DFT results

InSbSTe2 (Cm) by vdW-DF-C09 => energy of formation -0.1 eV per atom
InGa₄P₂As₃ (Imm2, No. 44) by PET-OMAD-S (machine-learned potential) => energy of formation -0.3 eV per atom
Ni₇Ga₃ (C2/m, No. 12) by MACE-MPA-0 (machine-learned potential) => energy of formation -0.3 eV per atom
GdPdGa (P6̄2m, No. 189) by GGA-PBEsol => energy of formation -0.9 eV per atom
Hf₃Rh₄Ni (P4/mmm, No. 123) by MS1 (remark: doubtful: it includes the strain energy of another functional's geometry) => energy of formation -0.7 eV per atom
Ni2PdCuIn8 (P422) by HSE => energy of formation -0.2 eV per atom
AuSn₂Te₃ (Immm, No. 71) by GGA-PBEsol => energy of formation -0.2 eV per atom
Sr2Rh4NiSb3 (P-4m2) by MACE-MPA-0 (machine-learned potential) => energy of formation -0.6 eV per atom
In₃GaP₂Sb₂ (Amm2, No. 38) by DFT-LDA (remark: doubtful: it includes the strain energy of another functional's geometry) => energy of formation -0.1 eV per atom
Be2Ge2P3Bi (C2) by PET-MAD-S 1.6 (machine-learned potential) => energy of formation -0.1 eV per atom
TiPd₆Ge₆ (P6/mmm, No. 191) by GGA-PBEsol => energy of formation -0.4 eV per atom
SrCaZr2O6 (Pmn21) by r²SCAN => energy of formation -3.6 eV per atom
RbKCdTe (F4̄3m, No. 216) by GGA-PBEsol => energy of formation -0.6 eV per atom
LaLu2TaO7 (Cmcm) by r²SCAN => energy of formation -3.7 eV per atom
CoNi (P3̄m1, No. 164) by RPA@PBEsol (remark: doubtful: it includes the strain energy of another functional's geometry) => energy of formation 0.0 eV per atom
CoPd₄Sn₅ (P4/mmm, No. 123) by HSE (remark: doubtful: it includes the strain energy of another functional's geometry) => energy of formation -0.3 eV per atom